Computed values

Compound, Space group, Functional, Result
full-Heusler Fe2GeTi, -, HSE, theoretical bandgap energy 1.77 eV
NbRh4Ga3, C2/m, r²SCAN, magnetization M 0.00 μB/atom